Calculated properties

Calculations on a (102) slab of tetragonal ZnAl2Te4 (space group I-42m, No. 121) with DFT (r2SCAN) yield a surface energy per unit area of 0.41 J m⁻².

With DFT (PBEsol), we obtain for the (40-41) surface of TiTa3N4 (space group P-6m2) a surface energy per unit area of 2.90 J m⁻².

With DFT (r2SCAN), we obtain for the (110) surface of CaSb2O4 (space group P42/mbc) a surface energy per unit area of 0.38 J m⁻².

Calculations on the (310) surface of spinel MnCr2S4 (space group Fd-3m) with DFT (r2SCAN) (remark: may be polar) yield a surface energy per unit area of 0.93 J m⁻².

With DFT (r2SCAN), we obtain for a (100) slab of cubic MnFe3Co4 (space group Im-3m, No. 229) a surface energy per unit area of 2.91 J m⁻².

Calculations on the (010) surface of Cd2InAsS2 (space group Pmn21) with DFT (r2SCAN) yield a surface energy per unit area of 0.43 J m⁻².

Calculations on a (010) slab of orthorhombic ReMn2B (space group Cmcm, No. 63) with DFT (r2SCAN) yield a surface energy per unit area of 2.52 J m⁻².

With r2SCAN+rVV10, we obtain for a (101) slab of orthorhombic TlAgTe (space group Pnma, No. 62) a surface energy per unit area of 0.43 J m⁻².

Calculations on a (001) slab of orthorhombic CS2 (space group Cmce, No. 64) with r2SCAN+rVV10 yield a surface energy per unit area of 0.10 J m⁻².

Calculations on a (101) slab of orthorhombic V2O5 (space group Ama2, No. 40) with DFT (r2SCAN) yield a surface energy per unit area of 0.31 J m⁻².

Calculations on a (100) slab of cubic In3GeO6 (space group Ia-3, No. 206) with DFT (r2SCAN) yield a surface energy per unit area of 0.36 J m⁻².

Calculations on the (100) surface of KCu4Te2S (space group P4/mmm) with DFT (PBEsol) yield a surface energy per unit area of 0.29 J m⁻².

With DFT (r2SCAN), we obtain for a (0001) slab of hexagonal BaCaAg4 (space group P6/mmm, No. 191) a surface energy per unit area of 0.70 J m⁻².

With DFT (r2SCAN), we obtain for a (20-21) slab of hexagonal Sc2SeS (space group P63/mmc, No. 194) a surface energy per unit area of 0.99 J m⁻².

Calculations on a (110) slab of cubic Co2MnAl (space group Fm-3m, No. 225) with DFT (r2SCAN) yield a surface energy per unit area of 2.36 J m⁻².

Calculations on the (11-21) surface of BaAg4Al (space group P-6m2) with DFT (r2SCAN) yield a surface energy per unit area of 0.72 J m⁻².

Calculations on a (10-14) slab of trigonal Y3NiRh2 (space group P-3m1, No. 164) (without spin polarization) with DFT (r2SCAN) yield a surface energy per unit area of 1.39 J m⁻².

With DFT (r2SCAN), we obtain for the (112) surface of BaCaAl8 (space group P4/mmm) a surface energy per unit area of 0.75 J m⁻².

Calculations on a (101) slab of orthorhombic MgNiTiO(PO4)2 (space group Pnma, No. 62) with r2SCAN+U (remark: perhaps lowered by a distortion) yield a surface energy per unit area of 1.20 J m⁻².

Calculations on a (112) slab of tetragonal Sc3Ru4Sn (space group P4/mmm, No. 123) with DFT (r2SCAN) yield a surface energy per unit area of 1.92 J m⁻².

Calculations on the (210) surface of MnFe (space group Pm-3m) with DFT (r2SCAN) yield a surface energy per unit area of 2.25 J m⁻².

Calculations on a (210) slab of tetragonal ZnSiAs2 (space group P-4m2, No. 115) with DFT (r2SCAN) yield a surface energy per unit area of 0.77 J m⁻².

Calculations on a (10-14) slab of rhombohedral YAu8Sc7S16 (space group R-3m, No. 166) with DFT (r2SCAN) yield a surface energy per unit area of 0.93 J m⁻².

Calculations on a (102) slab of tetragonal HfZrCu (space group P4/nmm, No. 129) with DFT (r2SCAN) yield a surface energy per unit area of 2.01 J m⁻².

With r2SCAN+rVV10, we obtain for a (11-23) slab of rhombohedral CsIO3 (space group R3m, No. 160) a surface energy per unit area of 0.48 J m⁻².

With DFT (r2SCAN), we obtain for a (01-11) slab of trigonal Na3Mn6Ga2As6Te2 (space group P-3m1, No. 164) a surface energy per unit area of 0.40 J m⁻².

With DFT (r2SCAN), we obtain for a (221) slab of cubic Nb6PtAl (space group Pm-3, No. 200) a surface energy per unit area of 2.38 J m⁻².

With DFT (r2SCAN), we obtain for a (100) slab of monoclinic Cu2CdGeTe2S2 (space group C2, No. 5) (remark: may be polar) a surface energy per unit area of 0.77 J m⁻².

Calculations on the (110) surface of Li3In2AlTe6 (space group I-42d) with DFT (r2SCAN) yield a surface energy per unit area of 0.35 J m⁻².

Calculations on a (10-10) slab of D024 ZrPt3 (space group P63/mmc, No. 194) with r2SCAN+rVV10 yield a surface energy per unit area of 2.50 J m⁻².

With r2SCAN+rVV10, we obtain for a (001) slab of tetragonal K2ZnMo2O8 (space group P-4, No. 81) a surface energy per unit area of 0.23 J m⁻².

With DFT (r2SCAN), we obtain for a (001) slab of monoclinic AgGeSbSe3 (space group P21/c, No. 14) a surface energy per unit area of 0.21 J m⁻².